crystal & space group & case & method & remark & result & measured \\
\hline
D019 Cd3Mg & - & - & DFT-PBE & - & cell length a 6.314 Å; cell length c 5.059 Å; ρ 6.875 g/cm^3; mean nearest-neighbor separation 3.114 Å; closest atom–atom distance 3.114 Å & a = 6.234, c = 5.045 Å (powder, 298 K, ordered, annealed and aged, X-ray diffraction) \\
AlFe(110) surface & #221 & 4.1 Å thick layer & MEAM (force field) & - & surface energy per unit area 1.55 J/m² & - \\
BS3Sc & #119 & substitutional Si on the B site (SiB), on 1 of 5 sublattice sites & DFT-PBEsol & - & substitution energy E_sub -1.65 eV & - \\
Cs2I6Zr(111) surface & #225 & 13.3 Å thick layer & DFT-PBE & doubtful: it includes the strain energy of another functional's geometry & surface energy per unit area 0.03 J/m² & - \\